Calculated properties

As vacancy carrying 2 added F near the interface of an Al$_2$O$_3$ layer on As-terminated GaAs(001), in the GaAs, 0.7 Å away from interface 1 with Al$_2$O$_3$, top (001) face, arsenic termination
functional: HSE06 hybrid DFT
remark: one site in one model; includes a wider rearrangement of the stack; the defect moves or rebonds away from this site; this method missed its lab check
thermodynamic charge-state transition energy (+1/-1) from the valence band top of GaAs: 0.93 eV